First-principles data

With MACE-MPA-0 (machine-learned potential), we obtain for calcium incorporated on the titanium sublattice (Ca_Ti) in Te₄TiZr (P2/m, #10) (1 of 4 replaced) (remark: doubtful: it includes the strain energy of another functional's geometry) a substitutional energy of 0.04 eV. Calculations on Li substituting for Ni in delta-Al3Ni2 (P-3m1) (1 in 12) with AM05 (remark: doubtful: it includes the strain energy of another functional's geometry) yield a substitutional energy of 1.65 eV. Calculations on lead incorporated on the gallium sublattice (Pb_Ga) in F₆GaNa₃ (R3̄, #148) (1 of 4 replaced) with BEEF-vdW (remark: doubtful: it includes the strain energy of another functional's geometry) yield a substitutional energy of 3.26 eV. With PET-OMAD-S (machine-learned potential), we obtain for palladium incorporated on the platinum sublattice (Pd_Pt) in BaPt₂Zn₄ (P4₂/mnm, #136) (1 of 8 replaced) a substitutional energy of 0.24 eV. Calculations on S substituting for Te (site 2 of 2) in Pd13Te3 (Fd-3m) (1 in 6) with DFT (PBEsol) yield a substitutional energy of 0.79 eV. Calculations on Cd substituting for Ag in chalcopyrite AgGaSe2 (I-42d) (1 in 10) with HSE06 hybrid DFT yield a substitutional energy of 0.56 eV. With r2SCAN-L, we obtain for Ag substituting for Ta (site 1 of 2) in SrTa4O11 (P6322) (1 in 8) (remark: doubtful: it includes the strain energy of another functional's geometry) a substitutional energy of 13.17 eV. With DFT (PBEsol), we obtain for calcium incorporated on the strontium sublattice (Ca_Sr) (12-fold site) in Sn₂Sr₃Zn₂ (C2/m, #12) (1 of 15 replaced) a substitutional energy of 0.14 eV. Calculations on cadmium incorporated on the germanium sublattice (Cd_Ge) in C11b Ge₂Mo (1 of 18 replaced) with r2SCAN meta-GGA yield a substitutional energy of 1.47 eV. With MACE-MPA-0 (machine-learned potential), we obtain for cobalt incorporated on the aluminum sublattice (Co_Al) (site 2 of 2) in D022 Al₃Nb (I4/mmm, #139) (1 of 27 replaced) a substitutional energy of 0.67 eV. With SOGGA, we obtain for Y substituting for Bi (6-fold site) in pilsenite (Bi4Te3) (R-3m) (1 in 16) a substitutional energy of -2.47 eV. With HSE06 hybrid DFT, we obtain for palladium incorporated on the copper sublattice (Pd_Cu) in Al₇Cu₂Hf₃ (C2/m, #12) (1 of 6 replaced) a substitutional energy of -1.97 eV. With DFT (PBEsol), we obtain for aluminum incorporated on the cadmium sublattice (Al_Cd) (site 1 of 3) in Cd₄S₃Se (Pmn2₁, #31) (1 of 16 replaced) a substitutional energy of -0.06 eV. With r2SCAN meta-GGA, we obtain for copper incorporated on the hafnium sublattice (Cu_Hf) in Hf₂S (P6₃/mmc, #194) (1 of 16 replaced) a substitutional energy of 1.68 eV. With HSE06 hybrid DFT, we obtain for carbon incorporated on the oxygen sublattice (C_O) in ceria (CeO₂) (1 of 32 replaced) (remark: doubtful: it includes the strain energy of another functional's geometry) a substitutional energy of 9.17 eV. Calculations on vanadium incorporated on the nickel sublattice (8-fold site) in Ni₅Si₃ (P6₃/mcm, #193) (1 of 20 replaced) with r2SCAN meta-GGA yield a substitutional energy of 0.63 eV. Calculations on cadmium incorporated on the gallium sublattice (Cd_Ga) in Ca₃GaMg₂ (C2/m, #12) (1 of 6 replaced) with HSE06 hybrid DFT (remark: doubtful: it includes the strain energy of another functional's geometry) yield a substitutional energy of 0.15 eV. With PET-MAD-S 1.6 (machine-learned potential), we obtain for mercury incorporated on the gold sublattice (Hg_Au) (next to 7 Au and 3 In) in Au₇In₃ (P3̄c1, #165) (1 of 42 replaced) a substitutional energy of 0.27 eV. Calculations on cobalt incorporated on the ruthenium sublattice (Co_Ru) in Ir₃Ru (I4/mmm, #139) (1 of 8 replaced) with r2SCAN+rVV10 (remark: doubtful) yield a substitutional energy of 0.17 eV. With r2SCAN meta-GGA, we obtain for Fe substituting for Mo in W2MoAl (Ama2) (1 in 8) a substitutional energy of 1.50 eV. Calculations on gallium incorporated on the molybdenum sublattice (Ga_Mo) in majindeite (Mg₂Mo₃O₈) (1 of 6 replaced) with DFT (PBEsol) (remark: doubtful: a label or description may not fit the structure that was computed) yield a substitutional energy of 1.30 eV. With SCAN+rVV10, we obtain for palladium incorporated on the ruthenium sublattice (Pd_Ru) (14-fold site) in Al₄AuRu₃ (Pmmm, #47) (1 of 12 replaced) a substitutional energy of -0.07 eV. Calculations on silver incorporated on the palladium sublattice (Ag_Pd) in Ca₂PdPtSn₄ (Amm2, #38) (1 of 4 replaced) with optB88-vdW (remark: doubtful: it includes the strain energy of another functional's geometry) yield a substitutional energy of 1.23 eV. With r2SCAN meta-GGA, we obtain for N substituting for O (4-fold site) in CaSc2MoO6 (R3) (1 in 24) (remark: doubtful: the cells may differ in a second way, such as a distortion that only some of them made, so their differences needn't come from the stated change) a substitutional energy of 2.64 eV. Calculations on Sc substituting for Sn in L12 Pt3Sn (Pm-3m) (1 in 8) with HSE06 hybrid DFT (remark: doubtful: it includes the strain energy of another functional's geometry) yield a substitutional energy of -2.70 eV. With r2SCAN+D3(BJ), we obtain for Ag substituting for Rh in TaNbMoRh (F-43m) (1 in 8) a substitutional energy of 2.08 eV. Calculations on indium incorporated on the tin sublattice (In_Sn) in AsMgPSn (I2₁2₁2₁, #24) (1 of 8 replaced) with DFT-LDA (remark: doubtful: it includes the strain energy of another functional's geometry) yield a substitutional energy of 0.57 eV. Calculations on silver incorporated on the copper sublattice (Ag_Cu) (site 2 of 2) in Cu₂I₃ (Cc, #9) (1 of 12 replaced) with r2SCAN+SOC (remark: doubtful: it includes the strain energy of another functional's geometry) yield a substitutional energy of 0.04 eV. With DFT (PBEsol), we obtain for gallium incorporated on the cadmium sublattice (Ga_Cd) in BeCd₃Se₄ (P4̄3m, #215) (1 of 12 replaced) a substitutional energy of 1.00 eV. Calculations on Cd substituting for Zn (next to 2 Ge and 1 Zn) in La2Zn3Ge (Pmm2) (1 in 12) with DFT (PBEsol) yield a substitutional energy of 0.30 eV. With DFT (PBEsol), we obtain for antimony incorporated on the germanium sublattice (Sb_Ge) (site 3 of 4) in Ge₇Si₃ (I4̄m2, #119) (1 of 21 replaced) a substitutional energy of 0.97 eV. With DFT (PBEsol), we obtain for iron incorporated on the nickel sublattice (Fe_Ni) in wolframite-type MoNiO₄ (P2/c, #13) (1 of 4 replaced) (remark: not the ground state) a substitutional energy of -0.87 eV.